Computed values

r2SCAN+rVV10 run on triclinic GdIn₆GaSe₂₀ (#1) finished: modulus of rigidity = 9 GPa, Young modulus = 24 GPa
HSE06 with spin-orbit coupling where it matters, over all directions run on Bi4Ga2O9 (P21/c), carriers: electrons finished: m_e* = 1.61 m0
r2SCAN+rVV10 run on kesterite Ag₂CdSnSe₄, (001) slab (remark: may be polar) finished: surface energy σ = 0.6 J/m2
r2SCAN meta-GGA run on tetragonal Ba₂GdO₃F (#129) finished: formation energy from the elements = -3.4 eV atom⁻¹
r2SCAN+rVV10 run on rhombohedral AuSn₂Se₄ (#166) finished: volume = 24 Å³ per atom
r2SCAN meta-GGA run on Na8Al6Si6O25 (P23) finished: modulus of rigidity = 28 GPa, Young modulus = 68 GPa
DFT (PBEsol) run on rutile chromium dioxide (#136) finished: formation energy from the elements = -2.0 eV atom⁻¹; vs observed: formation enthalpy = -598 kJ/mol (298 K)
r2SCAN+rVV10 run on Na2Cu2MgSi2Se6 (C2) finished: net magnetic moment μ = 0.0 μ_B/atom
HSE06 hybrid DFT run on orthorhombic CsBiHf₂S₆ (#62) finished: calculated minimum direct energy gap = 1.94 eV
r2SCAN meta-GGA run on tetragonal Mn₅CdSb₃ (#129) finished: formation energy from the elements = -0.1 eV atom⁻¹
the study of a defect (r2SCAN, against HSE06's band edges) run on tetragonal KAl₂PSe₂ (#115), As_Se center finished: defect formation enthalpy at mid-gap E_F under the growth conditions most favourable to the defect = 0.61 eV, acceptor PL peak energy = 1.20 eV, classical capture barrier height in the configuration coordinate diagram = 0.85 eV
r2SCAN meta-GGA run on Cr4AlB5 (Amm2) finished: mass density = 5.56 g cm⁻³, energy relative to competing phases = 5 meV per atom, atomisation energy per atom = 5.24 eV atom⁻¹, DOS(E_F) = 0.28 per eV per atom
r2SCAN+D4 run on Ti2Nb4N3Cl4F2 (C2/m) finished: net magnetic moment μ = 0.0 μ_B/atom
r2SCAN+U+rVV10 run on monoclinic Cu₃TiO₄ (#10), (100) slab (remark: may be polar) finished: surface energy σ = 0.9 J/m2
r2SCAN meta-GGA run on tetragonal CuAl₂PN₄ (#121) finished: formation energy from the elements = -1.0 eV atom⁻¹
r2SCAN meta-GGA run on trigonal Sc₂HfC₂ (#164) (remark: the magnetic order is undecided) finished: maximum local moment m_max = 0.04 μ_B, net magnetization = 0.05 T, unsigned degree of spin polarisation at E_F = 32 %
r2SCAN meta-GGA run on tetragonal titanium diphosphide (TiP₂) (#140) finished: mass density = 4.03 g cm⁻³, energy relative to competing phases = 35 meV per atom, atomisation energy per atom = 4.67 eV atom⁻¹, DOS(E_F) = 0.16 per eV per atom; vs observed: TiP2 (phase not stated): density = 4.272 g/cm³ (X-ray)
HSE06 hybrid DFT run on ZnTeO4 (P21/c) finished: calculated minimum direct energy gap = 2.55 eV, calculated band gap with SOC = 2.56 eV
an estimate of Ce³⁺'s light (r2SCAN+U ΔSCF and a learned potential's force constants, scaled to measurement) run on rhombohedral RbLuO₂ (#166) finished: predicted energy of the 5d–4f luminescence of Ce³⁺ = 1.74 eV
r2SCAN+rVV10 run on CsTa8Ru4S2 (Cmcm) finished: E_exf (no vdW term) = 13.8 meV/Å^2
r2SCAN+rVV10 run on In3W4N6 (P-6m2) finished: formation energy from the elements = -0.5 eV atom⁻¹
r2SCAN meta-GGA run on rhombohedral barium cyanamide (BaCN₂) (#166), (011̄2) slab finished: ionisation energy = 4.0 eV
r2SCAN meta-GGA run on cubic Mn₂VAl (#225) finished: average energy of a set of vacancies = 1.96 eV
r2SCAN+U run on monoclinic V₂Mo₃O₁₂ (#15) finished: volume = 17 Å³ per atom